Compound & Symmetry & Method & Remark & Energy difference ΔE with respect to the P2/m phase [meV per atom] \\
\hline
MnFe3 & P4/mmm, #123 & DFT (LDA) & doubtful: it includes the strain energy of another functional's geometry & -4.08 \\